Calculated properties

r²SCAN run on V3SnC (space group Pm-3m) finished: bulk modulus K = 152 GPa
r²SCAN run on Mg11Ni2Mn7Ge10O40 (space group R-3m) finished: bulk modulus K = 179 GPa
r²SCAN+rVV10 run on AgInPo2 (space group I-42d) finished: bulk modulus K = 37 GPa
r²SCAN run on MoNaO2 (space group R-3m) finished: bulk modulus K = 134 GPa
PBEsol run on NiPW (space group P-62m) finished: bulk modulus K = 279 GPa
r²SCAN run on CoGa2Mn (space group P4/mmm) finished: bulk modulus K = 129 GPa
r²SCAN run on Bi2Ca2ClO12P3 (space group P1) finished: bulk modulus K = 63 GPa
r²SCAN run on BMnV (space group Cmcm) finished: bulk modulus K = 159 GPa